Computed values

LiCaAlN2 (101) (No. 2) by r²SCAN -> surface energy 1.43 J/m2
KLaNb4O12 (Pmc21) by r²SCAN -> density 5.15 g/cm³, energy above competing phases 3 meV/atom, cohesive energy 6.64 eV/atom
CaGd2O3 (No. 139) by r²SCAN -> bulk modulus 138 GPa
InTi4N5 (P-31m) by r²SCAN -> volume 11.3 Å³/atom